Simulation summary

Compound  Symmetry  System  Theory  Result
Cd6SeSTe4  P3  -1.2% uniaxial strain along [1-100]  DFT (r2SCAN)  average volume per atom 32.2 A^3/atom
spinel ZnGa2O4  Fd-3m  +3.6% uniaxial strain along [111], other dimensions held  DFT (PBEsol)  mean nearest-neighbor separation 2.001 Å; minimum first-shell distance around Zn 1.995 Å; d_max from Zn to its first coordination shell 2.030 Å
orthorhombic W₂Ta₂HfC₅  Imm2, No. 44  -  DFT (r2SCAN)  a-axis lattice constant 3.148 Å; b 4.459 Å; unit cell dimension c 15.74 Å; density 14.56 g/cm³; mean nearest-neighbor separation 2.209 Å
monoclinic NiPd₂Co  Cm, No. 8  -  MACE-MPA-0 (machine-learned potential)  average volume per atom 13.4 A^3/atom
monoclinic Nb₃AsP₂  C2, No. 5  +0.8% (001) biaxial strain  DFT (PBEsol)  E_strain 2.575 meV per atom; mean in-plane stress (negative in compression) 3.449 GPa
monoclinic ordered Ga₀.₅Al₀.₅N  Cm, No. 8  -  PBEsol+D3(BJ)  electron effective mass m* 0.25 mₑ
tetragonal Nb₂PbLi₂O₇  I4/mmm, No. 139  -  DFT (r2SCAN)  ΔE_f -2.53 eV/atom
tetragonal Ti₂NaCP  P4mm, No. 99  -  PET-OMAD-S (machine-learned potential)  average volume per atom 18.8 A^3/atom